First-principles data

15R-SZn, uniaxially strained by -1.5% along [0001] by HSE06 => calculated lowest direct bandgap 3.367 eV, hole eff. mass (directional harmonic avg.) 0.457 m_e, E_strain 1.841 meV atom⁻¹, uniaxial stress σ (positive in tension) -2.000 GPa [lab value: unstrained SZn (phase not stated): hole mass 0.58 m_e (300 K, zincblende and wurtzite not distinguished); unstrained SZn (zinc blende, F-43m): band gap 3.7 eV]
BaPtZn3 [Pm-3m] by SG4 => Poisson's ratio from the Hill-averaged bulk and shear moduli 0.338